First-principles data

* In substituting for P near the interface between Al2O3 and In-terminated InP(001), 4.7 Å into the InP from interface 2, the lower cation-terminated (001) face of InP against Al2O3, at a site bonded to 4 In: HISS (remark: one site in one model; shallow levels aren't counted; includes a wider rearrangement of the stack) stable charge with the Fermi level at the VBM of InP 4 e, stable charge with the Fermi level at the CBM of InP -2 e